| Compound | Symmetry | System | experimental value | Method | Remark | Result |
|---|---|---|---|---|---|---|
| Al5InP2As3Sb | P1 | - | - | GGA-PBE | - | effective mass of electrons 0.14 m₀ |
| Hg$_{3}$ZnS$_{4}$ | P-43m, no. 215 | - | - | GGA-PBEsol | - | atomic volume 24 Å³ per atom |
| SiSn | P6$_{3}$mc, no. 186 | (10-10) facet, H-capped slab of thickness 11.1 Å | - | HSE06@PBE | - | ionization energy 4.8 eV |
| NiPdSi$_{2}$ | Pmn2$_{1}$, no. 31 | (010) facet, 16.1 Å thick layer | - | PET-OMAD-S (machine-learned potential) | - | surface energy γ 1.8 J/m^2 |
| ZB indium(III) phosphide | - | (110) facet, 4.2 Å thick layer | bulk InP (sphalerite, F-43m): band gap 1.3 eV | HSE06@PBE | - | computed band gap 2.5 eV |
| copper germanium selenide | Cm, no. 8 | bismuth incorporated on the germanium sublattice (BiGe), substituted fraction x = 1/5 | - | r²SCAN | - | density of electronic states g(E) within roughly 0.4 eV on either side of the Fermi level 0.205 states/eV per atom |
| PtAu | P4/mmm | (110) surface, 8.0 Å film | - | GGA-PBEsol | doubtful: it includes the strain energy of another functional's geometry | surface energy γ 1.7 J/m^2 |
| AgCu$_{3}$Cl$_{4}$ | P-43m, no. 215 | - | - | HSE03 | doubtful: it includes the strain energy of another functional's geometry | mixing enthalpy with respect to F-43m CuCl and F-43m AgCl 9.071 meV per atom |
| MnLi$_{2}$O$_{2}$ | P-3m1, no. 164 | (0001) facet, 15.7 Å thick layer | - | PW91 | - | ionization energy 1.7 eV |
| cobalt(II) telluride | P6$_{3}$/mmc, no. 194 | (10-10) facet, 13.3 Å thick layer | - | GGA-PBE | - | density of electronic states g(E) within roughly 0.2 eV on either side of the Fermi level 0.800 states/eV per atom |
| Zr2Au | I4/mmm | (100) surface, 8.3 Å film | - | DFT-LDA | - | WF 3.7 eV |
| selenium | P3$_{1}$21, no. 152 | substitutional chlorine (ClSe), (0001)-oriented, in-plane biaxial strain of -0.8%, 1 of 27 sites doped | - | DFT-LDA | - | computed energy gap between occupied and unoccupied states 0.000 eV |
| wurtzite AlN | P63mc | neutral Al interstitial, 48-atom cell | - | GGA-PBE | - | displacement d$_{max}$ of the most displaced host atom 0.902 Å |
| Al$_{3}$P$_{2}$As | Imm2, no. 44 | (010) facet, 17.6 Å thick layer | - | PW91 | - | electron affinity χ 4.5 eV |
| TiVZrHfO$_{8}$ | Pm, no. 6 | - | - | GGA-PBEsol | - | magnetic moment per atom 0.1 μB per atom |
| InC | P63/mmc | - | - | WC | - | E$_{f}$ 1.4 eV per atom |
| CdSnSeTe | R3m | (11-20) surface, 8.5 Å film | - | DFT-LDA | - | electron affinity χ 4.1 eV |
| theta-TaN | P-6m2 | (11-20) surface, 5.9 Å film | TaN (phase not stated): work function 4.3 eV (film, approximate, gate metal) | PW91 | - | WF 4.0 eV |
| rock-salt PbSe | Fm-3m | - | formation enthalpy -102.9 kJ/mol (298 K) | GGA-PBEsol | - | E$_{f}$ -0.5 eV per atom |
| Zr$_{2}$Hf$_{2}$C$_{3}$N | R-3m, no. 166 | neutral nitrogen vacancy defect (VN), 32-atom supercell | - | GGA-PBEsol | - | mean outward displacement of first-shell atoms from the defect site 0.051 Å; displacement d$_{max}$ of the most displaced host atom 0.052 Å |
| gallium antimonide | I-4m2, no. 119 | (100) facet, 16.4 Å thick layer | GaSb (F-43m): work function 4 eV (single crystal, (100) face, p-type) | GGA-PBEsol | - | WF 4.2 eV |
| MoSi2-type ZnTi$_{2}$ | I4/mmm, no. 139 | - | - | DFT-LDA | - | density of electronic states g(E) within roughly 0.2 eV on either side of the Fermi level 1.029 states/eV per atom; average electron speed at the Fermi level 2.667 10⁵ m/s |
| gallium | - | thin (010)-oriented layer, ~12 Å thick | - | GGA-PBE | - | density of electronic states g(E) within roughly 0.2 eV on either side of the Fermi level 0.566 states/eV per atom |
| MoWSi$_{4}$ | P4/mmm, no. 123 | (101) facet, 11.9 Å thick layer | - | GGA-PBEsol | - | surface energy γ 2.5 J/m^2 |